DFT results

Within HSE06, Mg2HfZrN4 (R-3m) is found to have an atomic volume of 11.3 Å³ per atom.